Simulation summary

formula; space group; system; theory; result
Cu5Co3; P-6m2; -; DFT-r2SCAN; "density of states within about 0.2 eV of the Fermi energy 0.722 states/eV per atom; spin polarization near the Fermi level -60.22 %; largest on-site spin moment 1.888 μ_B"
InAlAs2; Pmn21; on the lattice of GaAlAs2; DFT-PBE; wavenumber of the lowest-lying optical phonon at the Brillouin zone centre (negative if imaginary) 36.07 cm-1
In5P2As3; Imm2; -; DFT-PBE; E_f -0.24 eV atom⁻¹
tellurium tetrafluoride (TeF4); P2_12_12_1; applied [001]–[010] shear of +4.5%; PBEsol+D3(BJ); directional harmonic mean hole mass ⟨1/mh*⟩⁻¹ 0.710 mₑ